Simulation summary

Formula	System	Method	Remark	Result
diamond (100) surface, initially bare with (2×1) symmetric dimers, with 19.8 × 10¹⁴ Cl atoms/cm² adsorbed	reaction Cl(g) → Cl(surface), 1.01 nm² surface cell	r²SCAN+rVV10	this method missed its lab check on metals; a rebuilt layer, which a real surface needn't reach; r2SCAN+rVV10's magnetism here may be an artefact	integral reaction energy at this coverage, averaged from zero coverage -2.10 eV
0.7 O per nm² adsorbed on fully H-capped Ge(110) (one H on every topmost Ge)	reaction 1/2 O2(g) → O(surface), 1.36 nm² surface cell	RPBE//r²SCAN+rVV10	r2SCAN+rVV10 missed its lab check on metals	integral reaction energy at this coverage, averaged from zero coverage -2.27 eV
initially bare Si(100), with buckled dimers (p(2×2)), after adsorbing 13.5 I per nm²	reaction HI(g) → I(surface) + 1/2 H2(g), 1.18 nm² cell	RPBE//r²SCAN+rVV10	r2SCAN+rVV10 missed its lab check on metals; a rebuilt layer, which a real surface needn't reach	integral reaction energy at this coverage, averaged from zero coverage -0.44 eV
GaN(10-10), starting from the clean surface, with 3.0 N per nm² each exchanged for 3 F	reaction N(surface) + 3/2 F2(g) → 3 F(surface) + 1/2 N2(g), 0.99 nm² surface cell	rev-vdW-DF2//r²SCAN+rVV10	not checked against measurements	integral reaction energy at this coverage, averaged from zero coverage -10.59 eV
initially clean Ta(110) after adsorption of 13.0 O atoms per nm²	reaction O(g) → O(surface), 0.92 nm² surface cell	rev-vdW-DF2//r²SCAN+rVV10	r2SCAN+rVV10 missed its lab check	integral reaction energy at this coverage, averaged from zero coverage -7.77 eV
initially bare Ag(100), after adsorbing 12.0 F per nm²	reaction F(g) → F(surface), 1.33 nm² cell	RPBE//r²SCAN+rVV10	r2SCAN+rVV10 missed its lab check; a rebuilt layer, which a real surface needn't reach	integral reaction energy at this coverage, averaged from zero coverage -3.02 eV
O-adsorbed GaAs(110) (θ = 17.7 O/nm², initially adsorbate-free surface)	reaction H2O(g) → O(surface) + H2(g), 1.35 nm² surface cell	HSE06//r²SCAN+rVV10	r2SCAN+rVV10 missed its lab check on metals; a rebuilt layer, which a real surface needn't reach	integral reaction energy at this coverage, averaged from zero coverage 0.36 eV
initially clean Au(111) after adsorption of 10.3 F atoms per nm²	reaction F(g) → F(surface), 0.87 nm² surface cell	r²SCAN+rVV10	this method missed its lab check; a rebuilt layer, which a real surface needn't reach	integral reaction energy at this coverage, averaged from zero coverage -2.68 eV
initially bare Rh(100), after adsorbing 0.9 I per nm²	reaction I(g) → I(surface), 1.15 nm² cell	RPBE//r²SCAN+rVV10	r2SCAN+rVV10 missed its lab check	integral reaction energy at this coverage, averaged from zero coverage -3.02 eV
N-adsorbed NiSi(010) (10.6 atoms/nm² on the bare surface, Pnma setting with b shortest)	reaction NH3(g) → N(surface) + 3/2 H2(g), 1.13 nm² surface cell	rev-vdW-DF2//r²SCAN+rVV10	not checked against measurements; a rebuilt layer, which a real surface needn't reach; the starting surface has a lower form	integral reaction energy at this coverage, averaged from zero coverage 0.06 eV
4H-SiC(000-1) with one H per top C atom, after an uptake of 4.1 HCl nm⁻²	reaction HCl(g) → HCl(surface, split or whole), 0.98 nm² surface cell	HSE06//r²SCAN+rVV10	r2SCAN+rVV10 missed its lab check on metals; a rebuilt layer, which a real surface needn't reach; on the hexagonally stacked one of this polytype's two terraces	integral reaction energy at this coverage, averaged from zero coverage -0.41 eV; mean differential reaction energy over the coverage step from 3.1 per nm² to this coverage -0.20 eV
initially clean Nb(110) after adsorption of 19.6 O atoms per nm²	reaction 1/2 O2(g) → O(surface), 0.92 nm² surface cell	RPBE//r²SCAN+rVV10	r2SCAN+rVV10 missed its lab check; a rebuilt layer, which a real surface needn't reach	integral reaction energy at this coverage, averaged from zero coverage -3.98 eV; mean differential reaction energy over the coverage step from 13.0 per nm² to this coverage -3.95 eV
initially clean Ru(0001) after adsorption of 5.3 I atoms per nm²	reaction I(g) → I(surface), 0.76 nm² surface cell	RPBE//r²SCAN+rVV10	r2SCAN+rVV10 missed its lab check	integral reaction energy at this coverage, averaged from zero coverage -2.83 eV
initially clean α-MoO3(010) surface after adsorption of 10.8 HBr molecules per nm²	reaction HBr(g) → HBr(surface, split or whole), 1.29 nm² surface cell	r²SCAN+rVV10	not checked against measurements; a rebuilt layer, which a real surface needn't reach; the slab may be too thin	integral reaction energy at this coverage, averaged from zero coverage -0.47 eV; mean differential reaction energy over the coverage step from 7.0 per nm² to this coverage -0.36 eV
reconstructed clean β-Si3N4(0001) surface after adsorption of 9.3 Cl/nm²	reaction HCl(g) → Cl(surface) + 1/2 H2(g), 1.50 nm² surface cell	r²SCAN+rVV10	not checked against measurements; a rebuilt layer, which a real surface needn't reach; its edge-sharing tetrahedra may be unusually reactive	integral reaction energy at this coverage, averaged from zero coverage -0.81 eV
reconstructed SiO2 (α-cristobalite) (101) with NH2, after adsorbing 3.7 HCl per nm²	reaction HCl(g) → HCl(surface, split or whole), 1.63 nm² surface cell	r²SCAN+rVV10	not checked against measurements; the surface is metastable, as it has a lower form	integral reaction energy at this coverage, averaged from zero coverage -1.01 eV; mean differential reaction energy over the coverage step from 2.5 per nm² to this coverage -1.01 eV
initially bare tetragonal SrTiO3(001), SrO-ended, after replacing 2.5 O per nm² by S	reaction O(surface) + H2S(g) → S(surface) + H2O(g), 1.21 nm² surface cell	(RPA+rSE)@PBEsol//r²SCAN+rVV10	not checked against measurements; rSE may overbind here	integral reaction energy at this coverage, averaged from zero coverage -0.85 eV
initially clean cubic TaN(100) after adsorption of 10.4 F atoms per nm²	reaction 1/2 F2(g) → F(surface), 0.77 nm² surface cell	RPBE//r²SCAN+rVV10	not checked against measurements; r2SCAN+rVV10's magnetism here may be an artefact; the starting surface has a lower form	integral reaction energy at this coverage, averaged from zero coverage -4.10 eV; mean differential reaction energy over the coverage step from 7.8 per nm² to this coverage -3.93 eV
rearranged bare monoclinic ZrO2(001) after adsorption of 2.8 HF/nm²	reaction HF(g) → HF(surface, split or whole), 1.07 nm² surface cell	HSE06//r²SCAN+rVV10	not checked against measurements; a rebuilt layer, which a real surface needn't reach	integral reaction energy at this coverage, averaged from zero coverage -2.09 eV; mean differential reaction energy over the coverage step from 0.9 per nm² to this coverage -1.96 eV
O-adsorbed ZrN(100) (θ = 19.1 O/nm², initially adsorbate-free surface)	reaction O(g) → O(surface), 0.84 nm² surface cell	rev-vdW-DF2//r²SCAN+rVV10	not checked against measurements; a rebuilt layer, which a real surface needn't reach; the slab may be too thin	integral reaction energy at this coverage, averaged from zero coverage -6.49 eV
initially clean Pd(111) after adsorption of 7.6 O atoms per nm²	reaction O(g) → O(surface), 0.79 nm² surface cell	r²SCAN+rVV10	this method missed its lab check; a rebuilt layer, which a real surface needn't reach; its electronic state is in doubt; r2SCAN+rVV10's magnetism here may be an artefact	integral reaction energy at this coverage, averaged from zero coverage -3.95 eV
initially clean α-Al2O3(1-102) surface after adsorption of 1.6 HBr molecules per nm²	reaction HBr(g) → HBr(surface, split or whole), 1.22 nm² surface cell	rev-vdW-DF2//r²SCAN+rVV10	not checked against measurements	integral reaction energy at this coverage, averaged from zero coverage -1.87 eV; mean differential reaction energy over the coverage step from 0.8 per nm² to this coverage -1.89 eV
reconstructed clean C54-TiSi2(001) after adsorption of 0.6 I per nm²	reaction I(g) → I(surface), 1.57 nm² surface cell	rev-vdW-DF2//r²SCAN+rVV10	not checked against measurements	integral reaction energy at this coverage, averaged from zero coverage -3.06 eV
initially clean MgO(100) with 11.4 adsorbed HCl molecules per nm²	reaction HCl(g) → HCl(surface, split or whole), 1.41 nm² surface cell	HSE06//r²SCAN+rVV10	not checked against measurements; a rebuilt layer, which a real surface needn't reach	mean differential reaction energy over the coverage step from 8.5 per nm² to this coverage -0.65 eV